Simulation summary

Q: What does r²SCAN+rVV10 give for the etch step Cl2(g) → 2 Cl (each on 1 Ir) (Cl2 breaking its Cl-Cl bond) on clean IrO2(110) (in-plane supercell area: 1.20 nm2) (remark: the saddle may be that of another motion)?
A: The Cl-Cl distance at the transition state, a bond that the reaction breaks is 2.20 Å and the lower bound on the imaginary frequency of the transition state is 31 cm⁻¹.

Task: estimate the r²SCAN+rVV10 result for the etch step Cl2(g) → Cl (on 1 Hf and 1 O) + Cl (on 1 Hf) (Cl2 breaking its Cl-Cl bond) on pristine monoclinic HfO2(-111) (in-plane supercell area: 1.31 nm2) (remark: the saddle covers only a later part of the step).
Answer: Cl-Cl distance at the transition state, a bond that the reaction breaks 2.74 Å and lower bound on the imaginary frequency of the transition state 85 cm⁻¹

Q: What does r²SCAN+rVV10 give for the etch step Cl2(g) → Cl (held as an anion, near the surface but with no covalent bond to it) + Cl (on a further Si and a further Si), with the surface's Si-Si parted (the first reaction of Cl2 near the Si-Si back bond of (*Si)SiCl3; once the site has reacted with 2 Cl2; Ge in place of one of the site's Si neighbours) on Si(100)-(2×1), with one Cl on each dimer atom (1.18 nm² cell) (remark: includes the strain of a crowded layer)?
A: The Cl-Cl distance at the transition state, a bond that the reaction breaks is 2.16 Å and the lower bound on the imaginary frequency of the transition state is 126 cm⁻¹.